Simulation summary

PBEsol run on Ag4LaLi3 (Im-3m) (remark: doubtful: the cell and its end members may not have kept one structure) finished: energy of mixing from LiAg and LaAg in the Pm-3m structure = 158.9 meV/atom